crystal; symmetry; functional; result
CoNb2B2; Immm; r²SCAN; "elastic constant (C11) 427 GPa; elastic constant (C12) 149 GPa; elastic constant (C13) 174 GPa; elastic constant (C22) 472 GPa; elastic constant (C23) 141 GPa; elastic constant (C33) 514 GPa"
AuLa3GeSe7; P6_3; r2SCAN+rVV10; "mean Bader charge (La) 1.86 e; mean Bader charge (Au) -0.15 e; mean Bader charge (Ge) 1.03 e; mean Bader charge (Se) -0.92 e"
SnSrTl2O6; R3; r²SCAN; distance to the next valence band 0.00 eV
MgPTe3; R-3; r2SCAN+rVV10; bulk modulus 24 GPa